crystal & symmetry & method & result \\
\hline
YNi$_2$Ga$_5$ intermetallic & No. 71 & r²SCAN & avg. Bader charge (Y) 1.73 e; avg. Bader charge (Ni) -0.78 e; avg. Bader charge (Ga) -0.03 e \\
La3PdAg3 & Imm2 & r²SCAN & absorption cross section per unit volume of a small sphere in water from 400 to 700 nm 26 μm²/μm³; absorption cross section per unit volume of a small sphere in water from 700 to 1350 nm 6.1 μm²/μm³ \\
Ta$_2$RhAu intermetallic & No. 139 & r²SCAN & mean interband ε″ (800–2500 nm) 36 \\
SrScInCl$_6$ (strontium scandium indium chloride) & No. 163 & r2SCAN+rVV10 shifted to the HSE06 gap & threshold energy for direct absorption of 1 per micrometer 3.83 eV; calculated offset of the absorption onset above the band gap 0.24 eV; threshold energy for direct absorption of 10 per micrometer 4.00 eV; 589 nm absorption coefficient due to k-conserving transitions 0.00 per μm; maximum theoretical PV efficiency for a 0.5-micrometer-thick absorber (direct absorption only) 0.2 % \\
La$_2$NiP (lanthanum nickel phosphide) & No. 63 & r2SCAN+rVV10 & ρ × λ (worst axis) 169 ×10⁻¹⁶ Ω m² \\
BaSiO3 & P-1 & r2SCAN+SOC & hole-band spin splitting 0.00 meV; linear spin-splitting coefficient for holes 0.00 eV Å; spin-orbit-induced spin splitting in the conduction band 0.00 meV; spin-splitting strength α in the conduction band 0.00 eV Å \\
V$_5$Fe$_6$Ga intermetallic & No. 71 & r²SCAN & 3d-projected electron count per V site in the occupied bands 3.9; mean energy of the filled vanadium 3d states measured from the Fermi level -2.43 eV; 3d-projected electron count per Fe site in the occupied bands 6.7; mean energy of the filled iron 3d states measured from the Fermi level -2.99 eV; 4s-projected electron count per Ga site in the occupied bands 1.3; mean energy of the filled gallium 4s states measured from the Fermi level -7.74 eV \\
Ba$_2$AmOsO$_6$ (barium americium osmium oxide) & No. 225 & r²SCAN & site-projected magnetic moment of Am 5.04 μB; site-projected magnetic moment of Os -1.25 μB; site-projected magnetic moment of O -0.11 μB \\
Pt8GaSi2 & C2/m & r²SCAN & V/N 16 Å³ per atom \\
Ca$_5$CuAg$_2$ intermetallic & No. 55 & r²SCAN & partial DOS of Ca 3d states at E$_F$ per eV and Ca atom 0.49; partial DOS of Cu 3d states at E$_F$ per eV and Cu atom 0.028; partial DOS of Ag 4d states at E$_F$ per eV and Ag atom 0.021 \\
C$_{19}$H$_{13}$Br$_2$N$_3$O$_2$ & No. 15 & r2SCAN+rVV10 & magnitude of the Br quadrupole coupling constant 545 MHz; position of the highest-frequency peak in the bromine NQR spectrum 273 MHz \\
Mg$_3$ZnAl$_3$Ge$_2$ (magnesium zinc aluminum germanide) & No. 189 & r²SCAN & 450 nm reflectance 70 %; 550 nm reflectance 62 %; 633 nm reflectance 60 %; 650 nm reflectance 60 % \\